Calculated properties

| Compound | Theory | Remark | Result |
|---|---|---|---|
| single Mn atom adsorbed on clean WC(0001) with W as the outermost layer | transition-state theory on RPBE with r2SCAN+rVV10's prefactor | the same calculation in r2SCAN+rVV10 missed its lab check on barriers; functionals disagree on its spin | single-path hopping rate in the most favorable direction at 25 °C 1.8e+10 s⁻¹; single-path hopping rate in the most favorable direction at 100 °C 4.3e+10 s⁻¹ |
| single Sn adatom on monolayer MoSe$_2$ | transition-state theory on HSE06//r2SCAN+rVV10 with r2SCAN+rVV10's prefactor | the same calculation in r2SCAN+rVV10 missed its lab check on barriers | single-path hopping rate in the most favorable direction at 25 °C 2.8e+08 s⁻¹; single-path hopping rate in the most favorable direction at 100 °C 1.1e+09 s⁻¹; single-path hopping rate in the most favorable direction at 250 °C 5e+09 s⁻¹ |
| single Fe atom adsorbed on monolayer 1T-ZrS$_2$ | transition-state theory on rev-vdW-DF2 with r2SCAN+rVV10's prefactor | the same calculation in r2SCAN+rVV10 missed its lab check on barriers | single-path hopping rate in the most favorable direction at 25 °C 5.8e-10 s⁻¹; single-path hopping rate in the most favorable direction at 100 °C 1.5e-05 s⁻¹; single-path hopping rate in the most favorable direction at 250 °C 1.7 s⁻¹; single-path hopping rate in the most favorable direction at 400 °C 1100 s⁻¹ |
| single Cu adatom on monolayer WSe$_2$ under 1.5% of biaxial tension | transition-state theory on HSE06//r2SCAN+rVV10 with r2SCAN+rVV10's prefactor | the same calculation in r2SCAN+rVV10 missed its lab check on barriers | single-path hopping rate in the most favorable direction at 25 °C 5.3e+10 s⁻¹; single-path hopping rate in the most favorable direction at 100 °C 1.3e+11 s⁻¹ |
| a single Ta adatom on Mg(0001) | transition-state theory on r2SCAN+rVV10 | this method missed its lab check on barriers; only a scale, as the barrier is under 3 kT | single-path hopping rate in the most favorable direction at 25 °C 1.5e+11 s⁻¹; single-path hopping rate in the most favorable direction at 100 °C 2.3e+11 s⁻¹; single-path hopping rate in the most favorable direction at 250 °C 3.8e+11 s⁻¹; single-path hopping rate in the most favorable direction at 400 °C 5e+11 s⁻¹ |
| individual Os atom on the (110) surface of Ta | transition-state theory on PBEsol with r2SCAN+rVV10's prefactor | the same calculation in r2SCAN+rVV10 missed its lab check on barriers | single-path hopping rate in the most favorable direction at 25 °C 0.0068 s⁻¹; single-path hopping rate in the most favorable direction at 100 °C 5.2 s⁻¹; single-path hopping rate in the most favorable direction at 250 °C 10000 s⁻¹; single-path hopping rate in the most favorable direction at 400 °C 670000 s⁻¹ |
| single Pb adatom on clean NiSi(010) (Pnma setting with b as the shortest axis) | transition-state theory on r2SCAN+rVV10 | this method missed its lab check on barriers; the thin slab distorts; the surface is metastable, as it has a lower form | single-path hopping rate in the most favorable direction at 25 °C 320 s⁻¹; single-path hopping rate in the most favorable direction at 100 °C 28000 s⁻¹; single-path hopping rate in the most favorable direction at 250 °C 4.6e+06 s⁻¹; single-path hopping rate in the most favorable direction at 400 °C 7.8e+07 s⁻¹ |
| single hydrogen adatom on a bare TaC(100) surface | transition-state theory on r2SCAN+rVV10 | this method missed its lab check on barriers | single-path hopping rate in the most favorable direction at 25 °C 3.5 s⁻¹; single-path hopping rate in the most favorable direction at 100 °C 1100 s⁻¹; single-path hopping rate in the most favorable direction at 250 °C 850000 s⁻¹; single-path hopping rate in the most favorable direction at 400 °C 3.4e+07 s⁻¹ |
| individual Ag atom on the (100) surface of Ni | transition-state theory on RPBE | the same calculation in r2SCAN+rVV10 missed its lab check on barriers | single-path hopping rate in the most favorable direction at 25 °C 8.4e+06 s⁻¹; single-path hopping rate in the most favorable direction at 100 °C 1e+08 s⁻¹; single-path hopping rate in the most favorable direction at 250 °C 1.7e+09 s⁻¹; single-path hopping rate in the most favorable direction at 400 °C 8.1e+09 s⁻¹ |
| single Ag adatom on a bare wurtzite ZnO (10$\bar{1}$0) slab | transition-state theory on PBEsol with r2SCAN+rVV10's prefactor | the same calculation in r2SCAN+rVV10 missed its lab check on barriers; only a scale, as the barrier is under 3 kT | single-path hopping rate in the most favorable direction at 25 °C 1.5e+11 s⁻¹; single-path hopping rate in the most favorable direction at 100 °C 2.2e+11 s⁻¹; single-path hopping rate in the most favorable direction at 250 °C 3.4e+11 s⁻¹; single-path hopping rate in the most favorable direction at 400 °C 4.4e+11 s⁻¹ |
| Sn₁/h-BN monolayer (single adatom) | transition-state theory on HSE06//r2SCAN+rVV10 with r2SCAN+rVV10's prefactor | the same calculation in r2SCAN+rVV10 missed its lab check on barriers | single-path hopping rate in the most favorable direction at 25 °C 5e+09 s⁻¹; single-path hopping rate in the most favorable direction at 100 °C 1.8e+10 s⁻¹; single-path hopping rate in the most favorable direction at 250 °C 7.7e+10 s⁻¹ |
| a single Na adatom on bare InAs(110) | transition-state theory on PBEsol with r2SCAN+rVV10's prefactor | the same calculation in r2SCAN+rVV10 missed its lab check on barriers; the prefactor is assumed, and may be tenfold off; only a scale, as the barrier is under 3 kT | single-path hopping rate in the most favorable direction at 400 °C 2.3e+11 s⁻¹ |
| Au/Rh(111) (single adatom, 1.5% biaxial compression) | transition-state theory on RPBE with PBEsol's prefactor | not checked against measurements; only a scale, as the barrier is under 3 kT | single-path hopping rate in the most favorable direction at 250 °C 1.2e+11 s⁻¹; single-path hopping rate in the most favorable direction at 400 °C 2e+11 s⁻¹ |
| a single Cr adatom on bare AlN(10-10) | transition-state theory on PBEsol with r2SCAN+rVV10's prefactor | the same calculation in r2SCAN+rVV10 missed its lab check on barriers; assumes that the spin changes freely along the path; the prefactor is assumed, and may be tenfold off | single-path hopping rate in the most favorable direction at 25 °C 2.4e+09 s⁻¹; single-path hopping rate in the most favorable direction at 100 °C 1.3e+10 s⁻¹; single-path hopping rate in the most favorable direction at 250 °C 8.4e+10 s⁻¹; single-path hopping rate in the most favorable direction at 400 °C 2.4e+11 s⁻¹ |
| a single Pb adatom on Nb(110) | transition-state theory on RPBE with r2SCAN+rVV10's prefactor | the same calculation in r2SCAN+rVV10 missed its lab check on barriers; only a scale, as the barrier is under 3 kT | single-path hopping rate in the most favorable direction at 400 °C 6.5e+10 s⁻¹ |
| a single Ge adatom on Al(110) | transition-state theory on RPBE with r2SCAN+rVV10's prefactor | the same calculation in r2SCAN+rVV10 missed its lab check on barriers | single-path hopping rate in the most favorable direction at 25 °C 18 s⁻¹; single-path hopping rate in the most favorable direction at 100 °C 3000 s⁻¹; single-path hopping rate in the most favorable direction at 250 °C 1.1e+06 s⁻¹; single-path hopping rate in the most favorable direction at 400 °C 2.8e+07 s⁻¹ |
| individual In atom on the (100) surface of W | transition-state theory on r2SCAN+rVV10 | this method missed its lab check on barriers; the program warned about an electronic state; the slab's magnetism may be an artefact | single-path hopping rate in the most favorable direction at 25 °C 0.029 s⁻¹; single-path hopping rate in the most favorable direction at 100 °C 20 s⁻¹; single-path hopping rate in the most favorable direction at 250 °C 34000 s⁻¹; single-path hopping rate in the most favorable direction at 400 °C 2.1e+06 s⁻¹ |
| single Ag adatom on graphene with its in-plane lattice constant expanded by 3% in both directions | transition-state theory on rev-vdW-DF2 | the same calculation in r2SCAN+rVV10 missed its lab check on barriers; the prefactor is assumed, and may be tenfold off; only a scale, as the barrier is under 3 kT | single-path hopping rate in the most favorable direction at 25 °C 5.7e+12 s⁻¹; single-path hopping rate in the most favorable direction at 100 °C 7.3e+12 s⁻¹; single-path hopping rate in the most favorable direction at 250 °C 1e+13 s⁻¹; single-path hopping rate in the most favorable direction at 400 °C 1.4e+13 s⁻¹ |
| individual Pb atom on the (111) surface of Pt | transition-state theory on PBEsol with r2SCAN+rVV10's prefactor | the same calculation in r2SCAN+rVV10 missed its lab check on barriers | single-path hopping rate in the most favorable direction at 25 °C 6.4e+09 s⁻¹; single-path hopping rate in the most favorable direction at 100 °C 1.8e+10 s⁻¹ |
| a single Pt adatom on Ir(111) under 1.5% of biaxial tension | transition-state theory on r2SCAN+rVV10 | not checked against measurements | single-path hopping rate in the most favorable direction at 25 °C 4.2e+07 s⁻¹; single-path hopping rate in the most favorable direction at 100 °C 3.5e+08 s⁻¹; single-path hopping rate in the most favorable direction at 250 °C 4e+09 s⁻¹; single-path hopping rate in the most favorable direction at 400 °C 1.5e+10 s⁻¹ |
| Ag/Mo(110) (single adatom, 1.5% biaxial compression) | transition-state theory on RPBE with r2SCAN+rVV10's prefactor | not checked against measurements; only a scale, as the barrier is under 3 kT | single-path hopping rate in the most favorable direction at 250 °C 3.6e+10 s⁻¹; single-path hopping rate in the most favorable direction at 400 °C 7.1e+10 s⁻¹ |
| individual P atom on the (0001) surface of Ti | transition-state theory on RPBE with PBEsol's prefactor | the same calculation in r2SCAN+rVV10 missed its lab check on barriers | single-path hopping rate in the most favorable direction at 25 °C 9.8e+10 s⁻¹; single-path hopping rate in the most favorable direction at 100 °C 2.3e+11 s⁻¹ |
| single Al atom adsorbed on monolayer 1T-PtSe$_2$ | transition-state theory on r2SCAN+rVV10 | this method missed its lab check on barriers; may depend on the cell and k-mesh | single-path hopping rate in the most favorable direction at 25 °C 1.9e+07 s⁻¹; single-path hopping rate in the most favorable direction at 100 °C 2.4e+08 s⁻¹; single-path hopping rate in the most favorable direction at 250 °C 4.3e+09 s⁻¹; single-path hopping rate in the most favorable direction at 400 °C 2.1e+10 s⁻¹ |
| single Si adatom on α-quartz SiO2(0001) with 9.7 geminal silanols per nm² | transition-state theory on HSE06//r2SCAN+rVV10 with r2SCAN+rVV10's prefactor | the same calculation in r2SCAN+rVV10 missed its lab check on barriers; the adatom is only metastable, as it can react with the surface | single-path hopping rate in the most favorable direction at 25 °C 11000 s⁻¹; single-path hopping rate in the most favorable direction at 100 °C 830000 s⁻¹; single-path hopping rate in the most favorable direction at 250 °C 1.1e+08 s⁻¹; single-path hopping rate in the most favorable direction at 400 °C 1.7e+09 s⁻¹ |